rhombohedral NiAgCu<sub>5</sub> (No. 160), (11-20) surface, 5.2 Å thin film
functional: DFT (PBEsol)
vacuum work function: 4.49 eV

V2Ni13 (P-1), (100) surface, 8.5 Å film
functional: DFT-LDA
vacuum work function: 4.85 eV

TiTaWAl, (110)-cut slab, approximately 12 Å thick
functional: DFT-LDA
vacuum work function: 5.03 eV

tetragonal FeNi<sub>5</sub> (No. 123), (110) surface, 6.9 Å thin film
functional: HSE06 hybrid DFT
remark: doubtful
vacuum work function: 4.16 eV

CuCoS2, (11-20) film, about 12 Å thick (on the ordered crystal's own axes), with Cd for the outermost Co
functional: r2SCAN meta-GGA
vacuum work function: 5.06 eV

orthorhombic Y<sub>2</sub>Au (No. 62), (010) surface, 14.7 Å thin film
functional: DFT-LDA
vacuum work function: 2.73 eV

Zr3Au (P4/mmm), (110) surface, 11.3 Å film
functional: HISS+SOC
vacuum work function: 3.84 eV

rhombohedral MgTi<sub>2</sub>C (No. 160), (11-20) surface, 9.2 Å thin film
functional: DFT-LDA
vacuum work function: 3.49 eV

Nb<sub>5</sub>Ga<sub>3</sub>, (101)-cut slab, roughly 11 Å in thickness, outermost Nb sites occupied by Hf
functional: HSE06 hybrid DFT
vacuum work function: 3.79 eV

Ti5MoC6 (C2/m), (010) surface, 13.7 Å film
functional: MS-B86bl
vacuum work function: 3.22 eV

CoPtCu (I4mm), (100) surface, 6.7 Å film
functional: r2SCAN meta-GGA
vacuum work function: 4.55 eV

Nb<sub>6</sub>CN<sub>2</sub>, (10-10)-cut slab, approximately 9 Å thick, indexed in the unit cell of the ordered structure
functional: DFT-LDA
vacuum work function: 3.86 eV

CoFeTe₄ (P2/m, No. 10), nanosheet, 1-layer
functional: r2SCAN meta-GGA
vacuum work function: 4.91 eV

Sr3Pd2Ge4, (110) film, about 8 Å thick (on the ordered crystal's own axes), with Pt for the outermost Pd
functional: HSE06 hybrid DFT
vacuum work function: 3.52 eV

tetragonal NbNi<sub>2</sub>Si<sub>2</sub> (No. 139), (100) surface, 7.2 Å thin film
functional: HSE06 hybrid DFT
vacuum work function: 4.90 eV

Y5Ru4Ga (P4/mmm), (101) surface, 13.3 Å film
functional: DFT (PBEsol)
vacuum work function: 3.59 eV

TaRh6Pt5 (Cmmm), (010) surface, 11.6 Å film
functional: HSE06 hybrid DFT
vacuum work function: 5.19 eV

rhombohedral palladium monotelluride (No. 160), (11-20) surface, 5.5 Å thin film
functional: r2SCAN meta-GGA
vacuum work function: 4.97 eV

rhombohedral Hf<sub>5</sub>N<sub>4</sub> (No. 166), (10-11) surface, 11.0 Å thin film
functional: r2SCAN meta-GGA
vacuum work function: 3.87 eV

tetragonal Mg<sub>2</sub>NiAg (No. 123), (110) surface, 19.5 Å thin film
functional: DFT-LDA
vacuum work function: 4.19 eV

orthorhombic ZrInSn (No. 63), (001) surface, 8.3 Å thin film
functional: DFT (PBEsol)
vacuum work function: 4.13 eV

cubic ScAu<sub>2</sub>Zn (No. 225), (110) surface, 6.9 Å thin film
functional: HISS
remark: doubtful
vacuum work function: 3.99 eV

orthorhombic Ta<sub>3</sub>Al (No. 63), (010) surface, 9.5 Å thin film
functional: r2SCAN meta-GGA
vacuum work function: 4.48 eV

V4InAlC2 (P-6m2), (11-20) surface, 5.9 Å film
functional: HSE06 hybrid DFT
vacuum work function: 3.93 eV